Relaxed structures from a DFT study of a Si vacancy near the interface of Al2O3 on 4H-SiC(0001)

They can include metastable forms and reference structures, such as a clean host or a free molecule. Learned potentials proposed many of the starting structures, and made any amorphous part.

A periodic cell (Al50C75H4O81Si74, net moment 4 μB), relaxed in r2SCAN:
284
Lattice="11.0974 0 0 -0.4268 11.0892 0 0.2194 0.2714 24.2736" pbc="T T T"
C 8.167 0.783 0.119
C 10.316 3.066 0.218
C 7.304 3.732 0.205
C 4.271 4.425 0.168
C 6.473 6.641 0.217
C 0.427 8.195 0.199
C 8.669 8.9 0.249
C 5.575 9.614 0.169
C 0.046 0.077 0.288
C 5.162 1.498 0.302
C 3.418 7.499 0.27
C 2.575 10.463 0.272
C 2.202 2.321 0.367
C 1.282 5.222 0.369
C 9.454 5.966 0.415
Si 6.473 0.249 0.798
Si 8.595 2.507 0.788
Si 5.597 3.251 0.828
Si 4.73 6.174 0.759
Si 6.885 8.388 0.776
Si 0.447 1.826 0.88
Si 7.725 5.436 0.889
Si 1.691 7.004 0.857
Si 3.909 9.197 0.886
Si 0.862 9.884 0.878
Si 8.989 10.669 0.851
Si 3.48 1.057 0.974
Si 2.627 4.038 0.992
Si 10.696 4.727 1.049
Si 9.904 7.686 0.981
C 6.459 0.281 2.72
C 8.59 2.51 2.724
C 5.591 3.249 2.73
C 4.73 6.215 2.721
C 6.906 8.428 2.691
C 3.462 1.046 2.82
C 0.482 1.792 2.776
C 2.611 4.008 2.833
C 7.732 5.461 2.77
C 1.74 6.96 2.759
C 9.873 7.694 2.837
C 3.873 9.197 2.754
C 0.903 9.914 2.772
C 9.014 10.657 2.751
C 10.712 4.729 2.88
Si 5.181 7.952 3.333
Si 1.746 0.546 3.414
Si 9.859 1.292 3.391
Si 6.881 2.014 3.361
Si 3.905 2.778 3.427
Si 8.988 4.225 3.43
Si 6.018 4.975 3.369
Si 3.033 5.747 3.402
Si 8.15 7.191 3.397
Si 2.178 8.679 3.402
Si 10.289 9.429 3.414
Si 7.308 10.147 3.372
Si 4.332 10.896 3.407
Si 0.905 3.5 3.458
Si 0.054 6.468 3.458
C 6.166 4.836 5.21
C 2.84 5.676 5.242
C 5.221 8.148 5.183
C 1.749 0.544 5.306
C 9.861 1.291 5.294
C 6.877 2.002 5.275
C 3.894 2.763 5.314
C 0.902 3.489 5.336
C 9.012 4.233 5.319
C 0.039 6.467 5.337
C 8.152 7.199 5.295
C 2.176 8.68 5.301
C 10.291 9.43 5.305
C 7.313 10.153 5.277
C 4.312 10.904 5.299
Si 6.451 0.282 5.915
Si 3.457 1.038 5.929
Si 0.47 1.768 5.94
Si 8.571 2.512 5.928
Si 5.598 3.24 5.932
Si 10.721 4.732 5.948
Si 7.734 5.485 5.937
Si 9.856 7.705 5.932
Si 6.886 8.425 5.929
Si 3.875 9.171 5.932
Si 0.899 9.91 5.933
Si 9.01 10.656 5.922
Si 2.62 3.986 5.952
Si 1.749 6.972 5.96
C 6.441 0.284 7.803
C 3.458 1.038 7.814
C 0.475 1.769 7.824
C 8.567 2.513 7.819
C 5.606 3.257 7.816
C 2.612 3.991 7.833
C 10.718 4.731 7.832
C 7.735 5.481 7.816
C 1.752 6.949 7.839
C 9.859 7.703 7.811
C 6.87 8.429 7.816
C 3.883 9.17 7.825
C 0.903 9.9 7.82
C 9.003 10.654 7.808
C 4.744 6.216 8.06
Si 8.135 0.783 8.444
Si 5.173 1.528 8.434
Si 10.279 2.997 8.443
Si 8.574 8.929 8.449
Si 10.718 11.127 8.443
Si 2.185 2.267 8.456
Si 7.307 3.772 8.463
Si 4.319 4.467 8.46
Si 1.33 5.219 8.467
Si 9.44 5.982 8.454
Si 6.475 6.708 8.475
Si 3.446 7.458 8.475
Si 0.466 8.175 8.461
Si 5.592 9.652 8.468
Si 2.604 10.409 8.46
C 8.114 0.777 10.341
C 5.172 1.543 10.306
C 10.266 2.983 10.326
C 9.455 5.997 10.326
C 8.568 8.935 10.328
C 10.722 11.112 10.326
C 2.191 2.274 10.366
C 7.316 3.792 10.381
C 4.32 4.47 10.365
C 1.328 5.202 10.373
C 6.473 6.699 10.374
C 3.442 7.446 10.384
C 0.476 8.16 10.355
C 5.58 9.647 10.377
C 2.604 10.42 10.366
Si 0.468 1.757 10.913
Si 8.549 2.498 10.906
Si 5.617 3.257 10.941
Si 8.992 10.653 10.919
Si 6.401 0.289 10.989
Si 3.483 1.061 10.968
Si 2.616 3.995 10.966
Si 10.69 4.723 10.951
Si 4.757 6.213 10.959
Si 1.741 6.916 10.984
Si 9.852 7.72 10.973
Si 6.872 8.421 11.016
Si 3.871 9.164 10.978
Si 0.901 9.879 10.961
Si 7.79 5.532 11.053
H 0.494 1.711 12.388
O 10.591 4.67 12.535
H 4.722 6.186 12.452
O 6.179 0.345 12.621
O 3.625 1.152 12.645
O 8.427 2.439 12.567
O 5.604 3.188 12.613
O 2.759 4.011 12.647
O 1.818 6.867 12.649
O 9.744 7.897 12.627
O 6.911 8.284 12.616
O 3.75 9.26 12.631
O 0.882 9.684 12.607
O 9.068 10.738 12.554
O 8.021 5.685 12.687
Al 4.247 10.836 13.491
Al 3.996 2.899 13.578
Al 8.12 7.433 13.573
Al 9.345 4.137 13.661
Al 2.002 8.493 13.688
Al 10.169 9.446 13.7
Al 9.564 1.063 13.754
Al 6.903 2.365 13.761
Al 2.547 5.437 13.935
O 10.317 2.643 14.138
O 10.49 11.141 14.408
O 7.961 1.033 14.612
O 5.128 1.941 14.644
O 7.733 3.775 14.602
O 8.699 8.919 14.627
O 2.71 10.163 14.61
O 3.931 4.403 14.736
O 2.877 7.1 14.736
O 0.464 8.758 14.783
O 2.04 1.719 14.871
Al 1.102 11.092 14.875
O 1.259 4.576 14.966
Al 0.699 2.83 15.053
O 9.755 5.256 15.052
O 5.156 10.456 15.14
O 7.612 6.831 15.246
Al 7.93 5.146 15.735
Al 6.685 11.183 15.783
Al 0.129 5.515 15.982
Al 3.824 9.623 16.071
Al 8.143 8.392 16.228
Al 4.739 1.392 16.26
Al 4.439 4.413 16.421
Al 2.84 7.176 16.494
O 10.956 2.405 16.63
O 0.976 6.902 16.643
Al 0.371 8.629 16.609
O 0.588 10.699 16.615
O 6.231 4.398 16.76
O 4.53 8.01 16.828
O 6.4 1.389 16.897
O 2.312 8.898 16.855
O 7.365 10.02 16.904
O 3.473 11.132 17.03
O 4.054 2.792 17.141
O 9.7 8.466 17.155
O 8.88 5.071 17.319
O 3.252 5.547 17.27
Al 0.23 0.962 17.564
O 0.336 4.717 17.638
Al 6.848 2.958 17.691
Al 10.032 3.58 17.748
O 7.288 7.451 17.721
Al 1.918 10.46 17.856
O 8.526 2.631 18.086
Al 5.624 7.782 18.209
O 1.844 1.121 18.375
Al 1.87 5.186 18.41
Al 8.642 6.484 18.362
O 9.655 11.229 18.54
Al 3.279 2.134 18.584
O 0.578 9.079 18.614
Al 7.117 10.316 18.686
O 5.538 9.487 18.888
Al 9.896 9.084 18.98
O 10.632 2.618 19.225
O 2.376 3.575 19.203
Al 9.146 1.466 19.398
O 6.159 3.462 19.355
O 9.822 7.244 19.423
O 2.683 10.019 19.359
O 4.599 1.195 19.473
O 5.355 6.46 19.514
O 7.365 0.816 19.553
O 8.182 9.302 19.612
O 1.687 6.449 19.681
Al 4.302 10.476 19.67
O 8.131 5.513 19.766
Al 1.779 8.427 19.826
Al 6.471 5.118 19.941
Al 1.01 2.843 20.106
Al 5.921 2.048 20.45
O 3.387 8.141 20.589
Al 9.431 6.287 20.923
O 10.206 9.707 20.938
O 1.515 1.37 21.033
Al 4.421 6.897 21.059
O 9.616 1.168 21.197
O 0.672 4.184 21.18
Al 1.501 5.816 21.424
Al 8.518 9.187 21.406
O 4.514 10.334 21.434
Al 11.153 0.267 21.483
O 1.366 9.082 21.516
O 4.422 2.56 21.598
O 3.417 5.473 21.595
O 11.019 6.844 21.735
O 8.282 7.397 21.714
O 7.204 2.339 21.788
O 6.442 5.145 21.779
O 5.729 7.883 21.846
O 9.248 4.688 22.012
Al 3.025 9.334 22.032
O 7.272 10.363 21.964
Al 2.982 1.442 22.116
Al 8.261 0.945 22.379
Al 7.656 3.956 22.514
Al -0.005 8.521 22.526
Al 5.756 9.602 22.479
Al 3.935 4.066 22.609
Al 6.88 6.785 22.563
Al 10.842 4.197 22.731
O 2.746 10.96 23.022
O 0.384 0.358 23.137
O 3.517 8.033 23.112
O 9.371 9.153 23.109
O 2.598 2.817 23.166
O 1.226 5.251 23.214
H 5.356 1.752 23.482
H 9.737 6.286 23.602

A periodic cell (Al50C75H4O81Si74, charge +1, net moment 1 μB), relaxed in r2SCAN:
284
Lattice="11.0974 0 0 -0.4268 11.0892 0 0.2194 0.2714 24.2736" pbc="T T T"
C 8.175 0.768 0.122
C 10.33 3.057 0.221
C 7.317 3.719 0.209
C 4.284 4.414 0.19
C 6.483 6.627 0.235
C 0.437 8.182 0.223
C 5.58 9.598 0.193
C 0.055 0.066 0.303
C 5.173 1.489 0.321
C 3.43 7.49 0.315
C 8.668 8.886 0.281
C 2.588 10.452 0.307
C 2.217 2.318 0.396
C 1.294 5.215 0.385
C 9.458 5.954 0.437
Si 6.485 0.235 0.802
Si 8.612 2.49 0.78
Si 5.613 3.243 0.826
Si 4.748 6.156 0.777
Si 6.878 8.372 0.811
Si 0.46 1.819 0.888
Si 7.729 5.418 0.893
Si 1.704 6.992 0.888
Si 3.925 9.181 0.931
Si 0.87 9.874 0.894
Si 8.995 10.657 0.86
Si 3.49 1.049 0.994
Si 2.64 4.043 1.02
Si 9.912 7.676 0.996
Si 10.708 4.715 1.051
C 6.468 0.264 2.725
C 8.608 2.492 2.717
C 6.884 8.4 2.749
C 3.476 1.039 2.839
C 0.496 1.79 2.786
C 5.614 3.225 2.755
C 7.747 5.437 2.804
C 4.763 6.177 2.759
C 1.766 6.944 2.807
C 3.896 9.167 2.814
C 0.91 9.908 2.788
C 9.015 10.641 2.763
C 2.632 4.027 2.88
C 10.727 4.721 2.884
C 9.879 7.681 2.854
Si 1.755 0.543 3.423
Si 9.875 1.276 3.393
Si 6.911 1.983 3.352
Si 3.914 2.771 3.435
Si 9.018 4.196 3.422
Si 6.048 4.933 3.351
Si 8.156 7.181 3.409
Si 5.165 7.887 3.43
Si 2.179 8.679 3.43
Si 10.293 9.42 3.422
Si 7.307 10.128 3.384
Si 4.345 10.885 3.422
Si 0.922 3.5 3.467
Si 3.086 5.762 3.482
Si 0.066 6.458 3.468
C 1.764 0.561 5.31
C 9.879 1.279 5.295
C 6.909 2.002 5.258
C 3.939 2.81 5.314
C 0.948 3.531 5.34
C 9.02 4.206 5.306
C 0.057 6.461 5.342
C 8.112 7.16 5.298
C 2.163 8.697 5.319
C 10.279 9.42 5.309
C 7.275 10.111 5.283
C 4.323 10.894 5.306
C 3.192 5.842 5.412
C 5.068 7.788 5.387
Si 6.451 0.279 5.92
Si 3.476 1.051 5.932
Si 0.493 1.79 5.944
Si 8.599 2.49 5.932
Si 5.665 3.24 5.891
Si 7.77 5.433 5.919
Si 9.854 7.692 5.935
Si 6.817 8.382 5.944
Si 0.89 9.924 5.943
Si 8.993 10.639 5.925
Si 2.669 4.061 5.961
Si 10.736 4.739 5.954
Si 1.759 6.986 5.972
Si 3.863 9.172 5.952
C 4.437 6.524 6.096
C 4.681 6.291 7.631
C 6.437 0.313 7.796
C 3.455 1.067 7.805
C 0.474 1.79 7.822
C 8.567 2.523 7.813
C 5.615 3.315 7.763
C 2.603 4.021 7.825
C 10.702 4.744 7.827
C 7.693 5.484 7.773
C 1.731 6.972 7.841
C 9.841 7.714 7.802
C 6.853 8.452 7.808
C 3.864 9.205 7.831
C 0.89 9.921 7.822
C 8.992 10.666 7.805
Si 8.132 0.797 8.446
Si 5.165 1.561 8.41
Si 10.276 3.01 8.446
Si 4.312 4.551 8.378
Si 9.423 5.999 8.436
Si 6.404 6.729 8.392
Si 8.558 8.943 8.444
Si 10.708 11.147 8.444
Si 2.183 2.295 8.451
Si 7.307 3.782 8.454
Si 1.313 5.244 8.469
Si 3.431 7.485 8.454
Si 0.449 8.197 8.463
Si 5.575 9.682 8.464
Si 2.59 10.438 8.463
C 8.107 0.799 10.335
C 5.164 1.582 10.28
C 10.259 3 10.321
C 4.319 4.527 10.285
C 9.428 6.014 10.302
C 6.427 6.72 10.286
C 3.435 7.465 10.349
C 8.553 8.953 10.315
C 10.711 11.135 10.325
C 2.188 2.302 10.354
C 7.31 3.812 10.357
C 1.307 5.224 10.366
C 0.459 8.181 10.351
C 5.567 9.681 10.36
C 2.592 10.447 10.361
Si 0.466 1.78 10.912
Si 8.542 2.519 10.903
Si 5.606 3.297 10.907
Si 2.617 4.029 10.933
Si 10.665 4.742 10.944
Si 4.744 6.243 10.932
Si 8.981 10.67 10.916
Si 6.392 0.32 10.975
Si 3.476 1.089 10.958
Si 7.751 5.564 11.014
Si 1.731 6.939 10.972
Si 9.833 7.737 10.964
Si 6.848 8.438 10.979
Si 3.862 9.188 10.96
Si 0.889 9.9 10.963
H 0.505 1.735 12.385
H 4.732 6.202 12.422
O 10.543 4.691 12.526
O 9.058 10.745 12.548
O 6.169 0.38 12.605
O 3.625 1.175 12.631
O 8.421 2.462 12.56
O 5.593 3.22 12.576
O 2.784 4.045 12.611
O 7.941 5.744 12.638
O 1.818 6.887 12.632
O 9.722 7.904 12.615
O 6.876 8.296 12.576
O 3.754 9.276 12.609
O 0.875 9.694 12.604
Al 8.076 7.44 13.549
Al 4.241 10.845 13.479
Al 4.01 2.923 13.556
Al 6.892 2.367 13.745
Al 9.354 4.096 13.676
Al 1.99 8.493 13.688
Al 10.152 9.435 13.702
Al 9.561 1.045 13.765
Al 2.547 5.437 13.932
O 10.328 2.621 14.133
O 10.478 11.123 14.415
O 7.954 1.036 14.604
O 5.137 1.963 14.626
O 7.727 3.781 14.581
O 8.668 8.924 14.612
O 2.705 10.152 14.598
O 3.928 4.405 14.726
O 2.87 7.096 14.727
O 0.453 8.75 14.776
O 2.035 1.698 14.874
Al 1.093 11.075 14.876
O 1.257 4.564 14.952
Al 0.704 2.815 15.062
O 9.755 5.229 15.054
O 5.146 10.477 15.131
O 7.61 6.826 15.234
Al 7.929 5.142 15.729
Al 6.686 11.183 15.782
Al 0.13 5.501 15.979
Al 3.819 9.623 16.064
Al 4.74 1.385 16.239
Al 8.14 8.385 16.221
Al 4.44 4.403 16.414
Al 2.839 7.17 16.488
O 10.956 2.39 16.635
O 0.973 6.893 16.634
Al 0.369 8.619 16.604
O 0.586 10.684 16.618
O 6.233 4.389 16.754
O 4.531 8.012 16.82
O 2.307 8.889 16.844
O 6.397 1.387 16.891
O 7.359 10.014 16.905
O 3.467 11.131 17.023
O 4.052 2.782 17.13
O 9.7 8.463 17.149
O 8.877 5.061 17.32
O 3.253 5.541 17.264
Al 0.232 0.945 17.568
O 0.342 4.705 17.634
Al 6.851 2.951 17.688
O 7.292 7.442 17.717
Al 10.034 3.57 17.754
Al 1.92 10.443 17.859
O 8.529 2.618 18.09
Al 5.628 7.777 18.199
O 1.844 1.101 18.389
Al 1.877 5.171 18.408
Al 8.642 6.472 18.363
O 9.658 11.217 18.55
Al 3.284 2.115 18.574
O 0.579 9.071 18.626
Al 7.12 10.306 18.69
O 5.544 9.472 18.9
Al 9.896 9.072 18.975
O 10.634 2.614 19.238
O 2.383 3.558 19.2
O 2.704 9.979 19.346
Al 9.152 1.457 19.404
O 6.163 3.452 19.357
O 9.824 7.236 19.422
O 4.6 1.181 19.481
O 5.361 6.452 19.512
O 7.366 0.806 19.564
O 8.187 9.295 19.619
O 1.697 6.434 19.682
Al 4.309 10.464 19.68
O 8.137 5.502 19.772
Al 1.78 8.42 19.842
Al 6.477 5.107 19.941
Al 1.022 2.826 20.109
Al 5.93 2.034 20.448
O 3.368 8.113 20.641
Al 9.441 6.28 20.923
O 10.205 9.684 20.972
O 1.526 1.359 21.054
Al 4.432 6.877 21.05
O 9.625 1.148 21.206
O 0.697 4.17 21.192
Al 1.518 5.807 21.426
Al 8.514 9.172 21.414
O 4.51 10.316 21.448
Al 11.165 0.249 21.495
O 1.369 9.102 21.535
O 4.433 2.545 21.616
O 3.433 5.46 21.609
O 11.032 6.837 21.74
O 8.287 7.382 21.722
O 7.213 2.328 21.795
O 6.45 5.132 21.787
O 5.727 7.863 21.864
O 9.262 4.68 22.021
O 7.268 10.345 21.979
Al 2.994 1.43 22.136
Al 3.028 9.316 22.064
Al 8.265 0.928 22.377
Al 7.67 3.944 22.509
Al -0.007 8.52 22.53
Al 5.751 9.583 22.494
Al 3.946 4.053 22.618
Al 6.886 6.77 22.571
Al 10.86 4.189 22.731
O 9.359 9.127 23.138
O 2.769 10.95 23.059
O 0.39 0.336 23.153
O 2.618 2.808 23.196
O 1.241 5.249 23.229
O 3.533 8.037 23.164
H 5.362 1.754 23.5
H 9.723 6.274 23.622

A periodic cell (Al50C75H4O81Si74, net moment 2 μB), relaxed in r2SCAN:
284
Lattice="11.0974 0 0 -0.4268 11.0892 0 0.2194 0.2714 24.2736" pbc="T T T"
C 8.178 0.798 0.12
C 10.321 3.077 0.231
C 7.304 3.745 0.225
C 4.274 4.436 0.179
C 6.479 6.655 0.22
C 0.44 8.19 0.232
C 8.688 8.911 0.239
C 5.585 9.633 0.161
C 0.062 0.087 0.294
C 5.17 1.523 0.322
C 3.424 7.511 0.279
C 2.586 10.473 0.275
C 2.21 2.336 0.388
C 1.286 5.231 0.395
C 9.443 5.971 0.451
Si 6.482 0.27 0.796
Si 8.601 2.521 0.798
Si 4.734 6.188 0.756
Si 6.899 8.407 0.757
Si 9.003 10.681 0.849
Si 0.456 1.837 0.892
Si 5.599 3.276 0.86
Si 7.708 5.446 0.925
Si 1.71 7.003 0.895
Si 3.925 9.209 0.884
Si 0.877 9.888 0.89
Si 3.488 1.069 0.983
Si 2.635 4.057 1.021
Si 9.906 7.692 1
Si 10.696 4.735 1.066
C 6.47 0.308 2.716
C 8.594 2.527 2.731
C 4.733 6.234 2.691
C 6.936 8.462 2.665
C 3.47 1.056 2.826
C 0.493 1.804 2.787
C 5.59 3.285 2.775
C 7.696 5.474 2.823
C 1.769 6.954 2.814
C 3.895 9.22 2.756
C 0.925 9.913 2.786
C 9.032 10.672 2.75
C 2.621 4.035 2.874
C 10.707 4.74 2.897
C 9.875 7.699 2.857
Si 5.215 7.964 3.27
Si 1.757 0.55 3.421
Si 9.868 1.307 3.396
Si 6.885 2.041 3.368
Si 3.904 2.781 3.448
Si 8.976 4.244 3.444
Si 5.963 5.026 3.442
Si 8.137 7.214 3.413
Si 2.216 8.683 3.422
Si 10.304 9.436 3.42
Si 7.32 10.176 3.361
Si 4.35 10.916 3.407
Si 0.906 3.514 3.471
Si 3.095 5.761 3.47
Si 0.065 6.475 3.473
C 1.76 0.538 5.31
C 9.862 1.305 5.297
C 6.874 2.058 5.277
C 3.886 2.749 5.329
C 0.898 3.512 5.345
C 8.953 4.274 5.327
C 0.077 6.471 5.346
C 8.053 7.245 5.302
C 2.301 8.659 5.314
C 10.317 9.428 5.307
C 7.302 10.185 5.261
C 4.346 10.916 5.29
C 5.834 5.078 5.391
C 3.218 5.72 5.41
Si 6.464 0.331 5.911
Si 3.467 1.023 5.934
Si 0.476 1.773 5.942
Si 8.569 2.535 5.932
Si 5.578 3.266 5.941
Si 7.637 5.518 5.942
Si 9.836 7.713 5.931
Si 6.723 8.515 5.922
Si 0.953 9.892 5.936
Si 9.014 10.657 5.917
Si 2.622 3.985 5.96
Si 10.697 4.747 5.952
Si 1.832 6.946 5.964
Si 4.057 9.18 5.957
C 4.633 5.827 6.092
C 4.721 6.147 7.637
C 6.445 0.287 7.801
C 3.462 1.021 7.816
C 0.473 1.759 7.824
C 8.566 2.513 7.819
C 5.602 3.245 7.82
C 2.602 3.973 7.837
C 10.705 4.727 7.831
C 7.721 5.479 7.81
C 1.754 6.934 7.833
C 9.851 7.696 7.803
C 6.845 8.429 7.809
C 3.899 9.161 7.838
C 0.912 9.885 7.815
C 8.999 10.646 7.801
Si 8.136 0.781 8.442
Si 5.173 1.52 8.436
Si 10.277 2.99 8.443
Si 4.313 4.463 8.437
Si 9.425 5.978 8.445
Si 6.421 6.686 8.4
Si 3.475 7.413 8.403
Si 0.468 8.162 8.449
Si 8.562 8.916 8.432
Si 10.718 11.114 8.434
Si 2.184 2.249 8.457
Si 7.302 3.766 8.46
Si 1.321 5.205 8.463
Si 5.594 9.656 8.48
Si 2.609 10.391 8.458
C 8.113 0.772 10.339
C 5.17 1.535 10.307
C 10.265 2.974 10.325
C 4.318 4.472 10.334
C 9.443 5.99 10.315
C 6.435 6.688 10.304
C 3.461 7.415 10.318
C 0.475 8.147 10.344
C 8.561 8.923 10.313
C 10.719 11.099 10.318
C 2.191 2.26 10.367
C 7.313 3.784 10.373
C 1.319 5.188 10.366
C 5.579 9.649 10.376
C 2.603 10.405 10.363
Si 0.466 1.744 10.909
Si 8.547 2.493 10.903
Si 5.613 3.253 10.927
Si 10.678 4.718 10.947
Si 4.753 6.201 10.941
Si 3.872 9.142 10.95
Si 8.987 10.641 10.91
Si 6.4 0.284 10.991
Si 3.482 1.046 10.968
Si 2.615 3.986 10.951
Si 7.766 5.533 11.022
Si 1.751 6.903 10.953
Si 9.847 7.709 10.961
Si 6.859 8.405 10.984
Si 0.899 9.866 10.953
H 0.492 1.692 12.384
H 4.723 6.183 12.433
O 10.57 4.669 12.531
O 9.065 10.726 12.545
O 6.176 0.334 12.622
O 3.629 1.135 12.646
O 8.427 2.436 12.566
O 5.6 3.185 12.599
O 2.769 4.004 12.633
O 1.843 6.864 12.618
O 9.738 7.888 12.615
O 6.895 8.264 12.583
O 3.744 9.226 12.607
O 0.878 9.672 12.598
O 7.975 5.704 12.654
Al 4.244 10.803 13.475
Al 4.005 2.894 13.569
Al 8.101 7.423 13.552
Al 9.562 1.044 13.75
Al 9.351 4.104 13.667
Al 2.005 8.479 13.671
Al 10.163 9.43 13.691
Al 6.898 2.362 13.759
Al 2.552 5.425 13.925
O 10.324 2.621 14.134
O 10.486 11.122 14.402
O 7.96 1.028 14.609
O 5.141 1.956 14.647
O 7.734 3.773 14.592
O 8.687 8.911 14.612
O 2.714 10.141 14.594
O 3.931 4.397 14.729
O 2.871 7.086 14.726
O 0.464 8.747 14.773
O 2.039 1.698 14.871
Al 1.1 11.07 14.863
O 1.261 4.563 14.955
Al 0.704 2.815 15.052
O 9.758 5.232 15.052
O 5.154 10.45 15.13
O 7.614 6.821 15.235
Al 7.935 5.14 15.732
Al 6.681 11.178 15.778
Al 0.134 5.502 15.976
Al 3.824 9.617 16.065
Al 8.143 8.385 16.218
Al 4.736 1.39 16.255
Al 4.439 4.405 16.416
Al 2.84 7.168 16.485
O 10.957 2.402 16.631
O 0.976 6.894 16.635
Al 0.37 8.621 16.601
O 0.588 10.685 16.606
O 6.231 4.388 16.756
O 4.532 8.005 16.82
O 2.313 8.889 16.847
O 6.396 1.381 16.898
O 7.364 10.015 16.898
O 3.471 11.125 17.02
O 4.048 2.787 17.14
O 9.7 8.46 17.151
O 8.882 5.075 17.322
O 3.252 5.542 17.267
Al 0.232 0.95 17.55
O 0.341 4.713 17.634
Al 6.846 2.951 17.693
O 7.289 7.447 17.714
Al 10.032 3.581 17.75
Al 1.919 10.451 17.852
O 8.526 2.63 18.08
Al 5.627 7.784 18.203
O 1.842 1.111 18.367
Al 1.871 5.185 18.41
Al 8.649 6.492 18.363
O 9.651 11.236 18.53
Al 3.27 2.131 18.583
O 0.582 9.077 18.609
Al 7.119 10.319 18.681
O 5.537 9.489 18.882
Al 9.9 9.094 18.982
O 10.624 2.635 19.237
O 2.37 3.573 19.204
Al 9.148 1.471 19.398
O 6.163 3.467 19.359
O 9.828 7.251 19.429
O 2.688 10.013 19.355
O 4.597 1.2 19.474
O 5.359 6.465 19.517
O 7.367 0.818 19.555
O 8.179 9.3 19.606
O 1.689 6.446 19.685
Al 4.304 10.48 19.667
O 8.137 5.522 19.771
Al 1.776 8.428 19.833
Al 6.477 5.123 19.945
Al 1.004 2.853 20.115
Al 5.917 2.056 20.457
O 3.379 8.139 20.603
Al 9.436 6.295 20.929
O 10.208 9.73 20.909
O 1.519 1.38 21.033
Al 4.425 6.9 21.061
O 9.623 1.176 21.201
O 0.681 4.191 21.199
Al 1.513 5.819 21.435
Al 8.536 9.196 21.4
O 4.52 10.335 21.429
Al 11.161 0.271 21.489
O 1.362 9.094 21.526
O 4.42 2.566 21.606
O 3.424 5.477 21.604
O 11.028 6.845 21.746
O 8.289 7.41 21.722
O 7.205 2.348 21.795
O 6.448 5.154 21.785
O 5.728 7.887 21.856
O 9.25 4.7 22.027
Al 3.028 9.342 22.038
O 7.288 10.367 21.967
Al 2.976 1.456 22.127
Al 8.268 0.955 22.38
Al 7.657 3.965 22.529
Al 5.766 9.612 22.473
Al 3.938 4.072 22.623
Al 6.887 6.793 22.568
Al 0.02 8.504 22.557
Al 10.848 4.214 22.747
O 2.756 10.972 23.022
O 0.411 0.38 23.142
O 3.502 8.042 23.124
O 9.41 9.164 23.101
O 2.602 2.83 23.184
O 1.234 5.267 23.235
H 5.362 1.801 23.501
H 9.694 6.283 23.635
